Computed values

At the r2SCAN+rVV10 level, ordered Hg0.5Zn0.5Te [P-4m2] shows an averaged Hg self-IFC of 68 N/m, an averaged Zn self-IFC of 79 N/m and an averaged Te self-IFC of 114 N/m. At the r2SCAN + SOC level, negative charge carriers (e⁻) in CuGa2AsS2 [I-4m2] (remark: The undoped crystal's own electrons and holes change the coefficient by 10 μV/K or more up to 10¹⁸ per cm³ at 600 K and up to 10¹⁹ at 900 K, and the second set's often at heavier doping and lower temperature too. Those values hang on the gap, and on giving electrons and holes the same relaxation time. r2SCAN usually makes a gap too narrow. HSE06 gives these bands a gap of 1.14 eV) shows a thermoelectric power at 900 K and a carrier density of 1e+18 cm⁻³ of -157 uV/K, a thermoelectric power at 900 K and a carrier density of 1e+19 cm⁻³ of -189 uV/K and a thermoelectric power at 900 K and a carrier density of 1e+20 cm⁻³ of -106 uV/K. At the r²SCAN level, olivine-type Mg2SiS4 shows an averaged Mg self-IFC of 81 N/m, an averaged Si self-IFC of 312 N/m and an averaged S self-IFC of 151 N/m. At the r2SCAN + SOC level, negative charge carriers (e⁻) in Tl2P2S6 [Immm] shows a thermoelectric power at 600 K and a carrier density of 1e+18 cm⁻³ of -685 uV/K, a thermoelectric power at 600 K and a carrier density of 1e+19 cm⁻³ of -487 uV/K, a thermoelectric power at 600 K and a carrier density of 1e+20 cm⁻³ of -290 uV/K and a thermoelectric power at 600 K and a carrier density of 1e+21 cm⁻³ of -102 uV/K. At the r2SCAN and r2SCAN+rVV10 level, BaAg2SiSe4 [I222] shows a highest linear electro-optical (Pockels) coefficient of 3.27 pm/V, a maximum electro-optic figure of merit n³r of 54.1 pm/V and a largest n³r divided by the dielectric constant along the field of 4.70 pm/V. According to r²SCAN, Rb2KYF6 [Fm-3m] (remark: has imaginary modes) has a most negative phonon frequency of -92 cm-1 and a phonon cut-off frequency ν_max of 506 cm-1. At the r²SCAN level, B-ditantalum pentoxide (T = 600 K) shows a κ_L of 4.6 W/m·K, a lattice thermal conductivity without isotope scattering of 4.6 W/m·K, a κ_lat (grain size 100 nm) of 3.6 W/m·K, a lattice thermal diffusivity (D_lat) of 1.5 mm²/s, a volumetric specific heat at constant volume of 3.17 MJ/(m³ K) and an anharmonic phonon linewidth as a percentage of phonon frequency (weighted by heat capacity) of 4.0. At the HSE06 + SOC level, holes in rhombohedral B4C [R-3m] shows a thermoelectric power at 300 K and a carrier density of 1e+18 cm⁻³ of 658 uV/K, a thermoelectric power at 300 K and a carrier density of 1e+19 cm⁻³ of 460 uV/K, a thermoelectric power at 300 K and a carrier density of 1e+20 cm⁻³ of 264 uV/K and a thermoelectric power at 300 K and a carrier density of 1e+21 cm⁻³ of 84 uV/K. According to HSE06 + SOC, negative charge carriers (e⁻) in Ba3(PSe4)(PO4) [P-1] has a maximum PF/τ at 300 K of 7.4 ×10¹⁰ W/(m K² s), a maximum PF/τ at 600 K of 14 ×10¹⁰ W/(m K² s) and a maximum PF/τ at 900 K of 18 ×10¹⁰ W/(m K² s). At the HSE06 + SOC level, holes in anatase HfO2 [I41/amd] shows a thermoelectric power at 900 K and a carrier density of 1e+18 cm⁻³ of 874 uV/K, a thermoelectric power at 900 K and a carrier density of 1e+19 cm⁻³ of 675 uV/K, a thermoelectric power at 900 K and a carrier density of 1e+20 cm⁻³ of 477 uV/K and a thermoelectric power at 900 K and a carrier density of 1e+21 cm⁻³ of 282 uV/K. According to r2SCAN+rVV10, Sb2TeSe2 [R3m] has a pressure coefficient of the highest-frequency mode of 2.4 cm-1/GPa, a mode gamma of the highest-energy phonon of 0.39, a minimum phonon Gruneisen parameter with a low-frequency cutoff of 50 cm-1 of 0.17 and a B of 31 GPa. At the r²SCAN level, YSiF7 [P21] shows a pressure coefficient of the highest-frequency mode of 5.2 cm-1/GPa, a mode gamma of the highest-energy phonon of 0.47 and a B of 67 GPa. According to r²SCAN, the Mn(2p) photoemission peak of Mn2TiGa [P4/mmm] (reference: ferromagnetic MnP, in space group 62) has a binding energy with respect to E_F of 638.36 eV, a core-level shift (CLS) of -0.34 eV, a core-level shift in the initial-state approximation of -0.58 eV and a final-state contribution to the CLS of 0.24 eV. At the r2SCAN+rVV10 level, Ca3BiP [Pnma] shows a pressure coefficient of the highest-frequency mode of 13.0 cm-1/GPa, a mode gamma of the highest-energy phonon of 1.71, a minimum phonon Gruneisen parameter with a low-frequency cutoff of 50 cm-1 of 0.1 and a B of 41 GPa. According to r2SCAN+U, Mn2Si(P2O7)2 [C2/c] has a per-axis rms displacement of Mn atoms from equilibrium at 0 K of 0.046 Å, a per-axis rms displacement of Si atoms from equilibrium at 0 K of 0.040 Å, a per-axis rms displacement of P atoms from equilibrium at 0 K of 0.042 Å and a per-axis rms displacement of O atoms from equilibrium at 0 K of 0.061 Å. According to HSE, Ca2(PO4)Cl [Pbcm] has a high-frequency dielectric constant ε_∞ of 2.78, a refractive index (RI) of 1.67, a birefringence of 0.020, a reflectance R (hν < E_g) of 0.063 and an electronic contribution to the polarizability of 10.3 Å³ per formula unit. Experiment gives it a refractive index of 1.67 (at 589 nm, greatest principal value).